Simulation summary

## Sn6SiO8 (F-43m, No. 216)
r²SCAN results
average QTAIM atomic volume of Sn: 24.2 Å3
average QTAIM atomic volume of Si: 2.9 Å3
average QTAIM atomic volume of O: 15.7 Å3

## GaZn2Mn (I4/mmm, No. 139)
r²SCAN results
average QTAIM atomic volume of Mn: 13.0 Å3
average QTAIM atomic volume of Zn: 14.2 Å3
average QTAIM atomic volume of Ga: 15.9 Å3

## BiPbBr5 (P21/m, No. 11)
r2SCAN+rVV10 results
average QTAIM atomic volume of Pb: 24.5 Å3
average QTAIM atomic volume of Bi: 21.9 Å3
average QTAIM atomic volume of Br: 35.3 Å3

## SrRh2As2 (I4/mmm)
r²SCAN results
average QTAIM atomic volume of Sr: 19.1 Å3
average QTAIM atomic volume of Rh: 18.3 Å3
average QTAIM atomic volume of As: 21.9 Å3

## anticotunnite Li2S
r²SCAN results
average QTAIM atomic volume of Li: 3.6 Å3
average QTAIM atomic volume of S: 36.1 Å3

## MoW2V5 (I4/mmm, No. 139)
r²SCAN results
average QTAIM atomic volume of V: 11.2 Å3
average QTAIM atomic volume of W: 19.1 Å3
average QTAIM atomic volume of Mo: 18.9 Å3

## Y7C2Bi3 (Cmmm, No. 65)
r2SCAN+rVV10 results
average QTAIM atomic volume of Y: 17.8 Å3
average QTAIM atomic volume of C: 18.9 Å3
average QTAIM atomic volume of Bi: 44.4 Å3

## C20H12F4N2 (P21/c, No. 14)
r2SCAN+rVV10 results
average QTAIM atomic volume of C: 9.7 Å3
average QTAIM atomic volume of H: 6.3 Å3
average QTAIM atomic volume of N: 16.5 Å3
average QTAIM atomic volume of F: 15.4 Å3

## TaHf2C2 (C2/c, No. 15)
r²SCAN results
average QTAIM atomic volume of Hf: 14.3 Å3
average QTAIM atomic volume of Ta: 16.3 Å3
average QTAIM atomic volume of C: 13.2 Å3

## GaIr2Ba3 (P21/c, No. 14)
r²SCAN results
average QTAIM atomic volume of Ba: 31.4 Å3
average QTAIM atomic volume of Ir: 35.0 Å3
average QTAIM atomic volume of Ga: 29.4 Å3

## Sr2FeSnO6 (Fm-3m)
r2SCAN+U results
average QTAIM atomic volume of Sr: 15.9 Å3
average QTAIM atomic volume of Fe: 6.7 Å3
average QTAIM atomic volume of Sn: 9.2 Å3
average QTAIM atomic volume of O: 12.8 Å3

## PbNaB5O9 (P21/c, No. 14)
r²SCAN results
average QTAIM atomic volume of Na: 8.8 Å3
average QTAIM atomic volume of Pb: 23.6 Å3
average QTAIM atomic volume of B: 1.4 Å3
average QTAIM atomic volume of O: 15.1 Å3

## Ca5Si2Sb (I4/mcm)
r²SCAN results
average QTAIM atomic volume of Ca: 16.3 Å3
average QTAIM atomic volume of Si: 38.9 Å3
average QTAIM atomic volume of Sb: 56.5 Å3

## ZrCrCeO6 (P42nm, No. 102)
r2SCAN+U results
average QTAIM atomic volume of Ce: 15.5 Å3
average QTAIM atomic volume of Cr: 7.0 Å3
average QTAIM atomic volume of Zr: 10.3 Å3
average QTAIM atomic volume of O: 13.3 Å3

## ThGaLiCl6 (P-31c, No. 163)
r2SCAN+rVV10 results
average QTAIM atomic volume of Li: 3.7 Å3
average QTAIM atomic volume of Ga: 23.5 Å3
average QTAIM atomic volume of Th: 20.2 Å3
average QTAIM atomic volume of Cl: 33.6 Å3

## ZrCe2Rb2Se6 (C2/m, No. 12)
r2SCAN+rVV10 results
average QTAIM atomic volume of Rb: 29.5 Å3
average QTAIM atomic volume of Ce: 21.3 Å3
average QTAIM atomic volume of Zr: 13.8 Å3
average QTAIM atomic volume of Se: 39.2 Å3

## BaEr2O4 (Pnma)
r²SCAN results
average QTAIM atomic volume of Ba: 21.9 Å3
average QTAIM atomic volume of Er: 12.8 Å3
average QTAIM atomic volume of O: 14.6 Å3

## Fe5Co2 (I4/mmm)
r²SCAN results
average QTAIM atomic volume of Fe: 11.3 Å3
average QTAIM atomic volume of Co: 11.9 Å3

## NZP-type RbTi2P3O12
r²SCAN results
average QTAIM atomic volume of Rb: 25.1 Å3
average QTAIM atomic volume of Ti: 6.8 Å3
average QTAIM atomic volume of P: 2.7 Å3
average QTAIM atomic volume of O: 15.6 Å3

## Zn2SiS4 (I-42m, No. 121)
r²SCAN results
average QTAIM atomic volume of Zn: 13.1 Å3
average QTAIM atomic volume of Si: 5.7 Å3
average QTAIM atomic volume of S: 28.2 Å3

## Ni5Rh5Pt2 (C2/m)
r²SCAN results
average QTAIM atomic volume of Ni: 10.4 Å3
average QTAIM atomic volume of Rh: 14.2 Å3
average QTAIM atomic volume of Pt: 16.1 Å3

## C5H10N2O6 (P21)
r2SCAN+rVV10 results
average QTAIM atomic volume of C: 5.6 Å3
average QTAIM atomic volume of H: 3.4 Å3
average QTAIM atomic volume of O: 16.4 Å3
average QTAIM atomic volume of N: 17.2 Å3

## AgPt2Rh (R-3m, No. 166)
r²SCAN results
average QTAIM atomic volume of Rh: 13.9 Å3
average QTAIM atomic volume of Pt: 16.4 Å3
average QTAIM atomic volume of Ag: 14.7 Å3

## Sn6SrBa (P-6m2, No. 187)
r²SCAN results
average QTAIM atomic volume of Ba: 28.0 Å3
average QTAIM atomic volume of Sr: 21.7 Å3
average QTAIM atomic volume of Sn: 33.1 Å3

## vacancy-ordered double perovskite PdRb2Br6 (Fm-3m, No. 225)
r2SCAN+rVV10 results
average QTAIM atomic volume of Rb: 27.3 Å3
average QTAIM atomic volume of Pd: 14.1 Å3
average QTAIM atomic volume of Br: 34.2 Å3

## GaPtPdLi (I-4m2, No. 119)
r²SCAN results
average QTAIM atomic volume of Li: 2.9 Å3
average QTAIM atomic volume of Pd: 17.9 Å3
average QTAIM atomic volume of Pt: 21.8 Å3
average QTAIM atomic volume of Ga: 11.6 Å3

## TiBaSeS2 (C2221, No. 20)
r²SCAN results
average QTAIM atomic volume of Ba: 27.1 Å3
average QTAIM atomic volume of Ti: 9.0 Å3
average QTAIM atomic volume of Se: 30.9 Å3
average QTAIM atomic volume of S: 27.5 Å3

## IrRhBa2 (R3m, No. 160)
r2SCAN+rVV10 results
average QTAIM atomic volume of Ba: 44.8 Å3
average QTAIM atomic volume of Rh: 24.3 Å3
average QTAIM atomic volume of Ir: 27.9 Å3

## ZnFe2Ti2 (Immm, No. 71)
r²SCAN results
average QTAIM atomic volume of Ti: 11.2 Å3
average QTAIM atomic volume of Fe: 16.8 Å3
average QTAIM atomic volume of Zn: 15.3 Å3

## AlAgSc3 (Cmcm, No. 63)
r²SCAN results
average QTAIM atomic volume of Sc: 14.8 Å3
average QTAIM atomic volume of Ag: 28.7 Å3
average QTAIM atomic volume of Al: 29.6 Å3

## NbTaCuS4 (P3m1, No. 156)
r2SCAN+rVV10 results
average QTAIM atomic volume of Cu: 12.7 Å3
average QTAIM atomic volume of Ta: 12.9 Å3
average QTAIM atomic volume of Nb: 13.1 Å3
average QTAIM atomic volume of S: 21.2 Å3

## Sc4MgGe4 (Pnma)
r²SCAN results
average QTAIM atomic volume of Sc: 12.1 Å3
average QTAIM atomic volume of Mg: 6.1 Å3
average QTAIM atomic volume of Ge: 29.6 Å3